DFT results

PBEsol run on NiTi2 in Fm-3m, (111) surface, 16.7 Å film finished: mean distance to the closest neighbouring atom = 2.483 Å, extent of the slab's atomic coordinates along the surface normal = 14.87 Å, shortest interatomic distance = 2.472 Å
PBEsol run on Ni1 Sn2 Zn1 in P-3m1, no. 164, (10-10)-oriented surface, 3.6-Å-thick slab finished: mean distance to the closest neighbouring atom = 2.515 Å, extent of the slab's atomic coordinates along the surface normal = 1.912 Å, shortest interatomic distance = 2.487 Å
PBEsol run on Zr3WRu2Si3 in Amm2, (010) surface, 5.9 Å film finished: mean distance to the closest neighbouring atom = 2.545 Å, extent of the slab's atomic coordinates along the surface normal = 4.482 Å, shortest interatomic distance = 2.391 Å
r2SCAN run on Cd2 Hg1 Mg2 Se4 Te1 in C2, no. 5, (100)-oriented surface, 19.4-Å-thick slab finished: mean distance to the closest neighbouring atom = 2.567 Å, extent of the slab's atomic coordinates along the surface normal = 19.17 Å
PBEsol run on NiAs-type CrSb in P6_3/mmc, no. 194, (11-20)-oriented surface, 7.9-Å-thick slab finished: mean distance to the closest neighbouring atom = 2.652 Å, extent of the slab's atomic coordinates along the surface normal = 6.114 Å, shortest interatomic distance = 2.649 Å
PBEsol run on ordered MgSe0.75Te0.25 in Cm, no. 8, (010)-oriented surface, 4.3-Å-thick slab finished: mean distance to the closest neighbouring atom = 2.534 Å, extent of the slab's atomic coordinates along the surface normal = 3.274 Å, shortest interatomic distance = 2.505 Å
LDA run on Pd1 Pt1 Si2 in P2_1/m, no. 11, (010)-oriented surface, 7.1-Å-thick slab finished: mean distance to the closest neighbouring atom = 2.368 Å, extent of the slab's atomic coordinates along the surface normal = 5.286 Å, shortest interatomic distance = 2.332 Å
PBE run on Ge1 Mo1 Si1 in I4mm, no. 107, (100)-oriented surface, 11.5-Å-thick slab finished: mean distance to the closest neighbouring atom = 2.607 Å, extent of the slab's atomic coordinates along the surface normal = 9.993 Å, shortest interatomic distance = 2.525 Å
PBE run on Bi1 In1 O3 in Pnma, no. 62, (100)-oriented surface, 9.1-Å-thick slab finished: mean distance to the closest neighbouring atom = 2.155 Å, extent of the slab's atomic coordinates along the surface normal = 7.967 Å, shortest interatomic distance = 2.096 Å
PBEsol run on As1 Ga2 In1 P2 in Imm2, no. 44, (010)-oriented surface, 6.0-Å-thick slab finished: mean distance to the closest neighbouring atom = 2.401 Å, extent of the slab's atomic coordinates along the surface normal = 4.621 Å, shortest interatomic distance = 2.350 Å
PBEsol run on Co2 Pd4 Si3 in Amm2, no. 38, (010)-oriented surface, 20.6-Å-thick slab finished: mean distance to the closest neighbouring atom = 2.334 Å, extent of the slab's atomic coordinates along the surface normal = 19.46 Å, shortest interatomic distance = 2.255 Å
PBEsol run on Si2 Ta1 Ti1 in R-3m, no. 166, (11-20)-oriented surface, 5.4-Å-thick slab finished: mean distance to the closest neighbouring atom = 2.483 Å, extent of the slab's atomic coordinates along the surface normal = 3.936 Å, shortest interatomic distance = 2.385 Å
PBE run on Fe2 Ni1 Ru1 in P4/mmm, no. 123, (110)-oriented surface, 8.4-Å-thick slab finished: mean distance to the closest neighbouring atom = 2.461 Å, extent of the slab's atomic coordinates along the surface normal = 6.612 Å, shortest interatomic distance = 2.425 Å
PBE run on Al2 As5 Ga2 In1 in Cm, no. 8, (010)-oriented surface, 6.2-Å-thick slab finished: mean distance to the closest neighbouring atom = 2.492 Å, extent of the slab's atomic coordinates along the surface normal = 4.834 Å, shortest interatomic distance = 2.447 Å
PBE run on Co1 Ge1 Ni1 Si1 in P2_1, no. 4, (001)-oriented surface, 4.6-Å-thick slab finished: mean distance to the closest neighbouring atom = 2.351 Å, extent of the slab's atomic coordinates along the surface normal = 3.288 Å, shortest interatomic distance = 2.300 Å
PBEsol run on As1 Ga1 In1 P1 in P3m1, no. 156, (11-20)-oriented surface, 8.1-Å-thick slab finished: mean distance to the closest neighbouring atom = 2.421 Å, extent of the slab's atomic coordinates along the surface normal = 7.007 Å, shortest interatomic distance = 2.326 Å
PBE run on CsTlClI in P4mm, (110) surface, 14.1 Å film finished: mean distance to the closest neighbouring atom = 3.196 Å, extent of the slab's atomic coordinates along the surface normal = 10.56 Å, shortest interatomic distance = 2.903 Å
r2SCAN+D3(BJ) run on 2H-WS2 in P6_3/mmc, no. 194, isolated sheet, 2L finished: mean distance to the closest neighbouring atom = 2.406 Å, vertical height h between the lowest and highest atoms = 9.347 Å, average interlayer spacing = 6.223 Å
PBEsol run on Ru2CSi in P21, (100) surface, 4.4 Å film finished: mean distance to the closest neighbouring atom = 2.048 Å, extent of the slab's atomic coordinates along the surface normal = 2.911 Å, shortest interatomic distance = 1.931 Å
PBEsol run on Fe1 Ir3 in Pm-3m, no. 221, (111)-oriented surface, 6.5-Å-thick slab (remark: doubtful) finished: mean distance to the closest neighbouring atom = 2.578 Å, extent of the slab's atomic coordinates along the surface normal = 4.220 Å, shortest interatomic distance = 2.554 Å
PBEsol run on Hf1 O1 S1 in P2_13, no. 198, (001)-oriented surface, 8.5-Å-thick slab finished: mean distance to the closest neighbouring atom = 2.146 Å, extent of the slab's atomic coordinates along the surface normal = 7.008 Å
PBEsol run on Cu2 Ni2 Ru1 in C2/m, no. 12, (001)-oriented surface, 4.1-Å-thick slab finished: mean distance to the closest neighbouring atom = 2.427 Å, extent of the slab's atomic coordinates along the surface normal = 3.176 Å, shortest interatomic distance = 2.409 Å
PBE run on Co, (0001) slab, thickness ≈ 14 Å, Rh substituted for the outermost Co finished: mean distance to the closest neighbouring atom = 2.483 Å, vertical height h between the lowest and highest atoms = 12.34 Å, d_NN between a substituted site and the rest of the film = 2.574 Å
r2SCAN run on FeAs2 in Pnnm, (100) surface, 13.1 Å film finished: mean distance to the closest neighbouring atom = 2.317 Å, extent of the slab's atomic coordinates along the surface normal = 12.43 Å, shortest interatomic distance = 2.254 Å